a single Bi adatom at an A step (with a square microfacet) of Os(0001) by transition-state theory on RPBE with r2SCAN+rVV10's prefactor (remark: the same calculation in r2SCAN+rVV10 missed its lab check on barriers; only a scale, as the barrier is under 3 kT) => terrace hopping rate per path at 400 °C 9.5e+10 s⁻¹
lone Al adatom on stepped Re(0001) at the B step (triangular microfacet) by transition-state theory on r2SCAN+rVV10 (remark: this method missed its lab check on barriers) => terrace hopping rate per path at 25 °C 1.6e+08 s⁻¹, terrace hopping rate per path at 100 °C 1.2e+09 s⁻¹, terrace hopping rate per path at 250 °C 1.2e+10 s⁻¹, terrace hopping rate per path at 400 °C 4.4e+10 s⁻¹